Calculated properties

| formula | space group | case | method | remark | axial ⁹¹Zr hyperfine coupling b (A∥ = a + 2b) [MHz] |
|---|---|---|---|---|---|
| hafnium zirconate (HfZrO4) | Pc, No. 7 | Al dopant on a Zr site, polar orthorhombic phase, Hf and Zr in alternate (001) planes, charge +1, spin 1, about C1 symmetry, nucleus: Zr with 7 O at 2.00 to 2.51 Å, 2.51 Å from the atom with the most spin | PBEsol on HSE06 geometries | a lower, rearranged state exists; the isotropic part lacks core polarization | -0.12 |
| m-zirconium(IV) oxide | - | N dopant on an O site paired with H in an interstitial position, charge -1, spin 1/2, on the O site with 3 Zr at a mean 2.09 Å, about C1 symmetry, nucleus: Zr with 7 O at 2.09 to 2.27 Å, 3.3 Å from the atom with the most spin | DFT-HSE06 | hardly checked against measurements for such a metal; this charge is never the stable one; the orbital term is left out, and may be large; the isotropic part lacks core polarization | -6.60 |
| zircon-type ZrSiO4 | - | Si vacancy defect, charge -3, spin 1/2, about Cs symmetry, nucleus: Zr with 8 O at 1.91 to 2.37 Å, 4.52 Å from the atom with the most spin | r2SCAN on HSE06 geometries | this charge is never the stable one; the isotropic part lacks core polarization; in a test radical the isotropic part was over 25% off the all-electron value | -0.76 |
| alpha-quartz silicon(IV) oxide | P3_221, No. 154 | Zr dopant on a Si site paired with an O self-interstitial, charge +2, spin 1, about C1 symmetry, nucleus: Zr with 5 O at 1.89 to 2.36 Å, part of the defect, 3.45 Å from the atom with the most spin | DFT-HSE06 | the isotropic part lacks core polarization | -0.12 |